trigonal TaNBr [#156] / PBE+D3(BJ) / density of states N(E) averaged over approximately E_F ± 0.4 eV: 0.424 states/eV per atom
orthorhombic MnFe2Pd4Ni5 [#25], +2.4% biaxial strain in the (100) plane, other dimensions held / PBEsol / density of states N(E) averaged over approximately E_F ± 0.4 eV: 0.803 states/eV per atom / near-E_F spin polarization: -46.34 % / largest single-site spin moment (m_max): 3.749 μ_B / average of the two in-plane principal stresses (tension taken as positive): 9.322 GPa
monoclinic Pt4SSe4Te3 [#8], +3.6% biaxial strain in the (001) plane / vdW-DF-cx / density of states N(E) averaged over approximately E_F ± 0.4 eV: 0.284 states/eV per atom
rhombohedral Al4HfZrC5 [#160] / PBEsol / density of states N(E) averaged over approximately E_F ± 0.4 eV: 0.167 states/eV per atom
WHf2TiS5Se3 [Pm] / r²SCAN / density of states N(E) averaged over approximately E_F ± 0.4 eV: 0.329 states/eV per atom
pyrite-type platinum diantimonide [#205] / PBEsol (remark: doubtful) / density of states N(E) averaged over approximately E_F ± 0.4 eV: 0.155 states/eV per atom
hexagonal Ta3FeS6 [#182] / PBE / density of states N(E) averaged over approximately E_F ± 0.4 eV: 0.364 states/eV per atom / near-E_F spin polarization: 1.79 % / largest single-site spin moment (m_max): 0.362 μ_B
orthorhombic MnFe2Co4Ni5 [#25], -0.8% biaxial strain in the (001) plane / PBE / density of states N(E) averaged over approximately E_F ± 0.4 eV: 1.004 states/eV per atom / near-E_F spin polarization: -35.27 % / largest single-site spin moment (m_max): 3.016 μ_B / strain-induced change in total energy: 1.063 meV atom⁻¹ / average of the two in-plane principal stresses (tension taken as positive): -1.878 GPa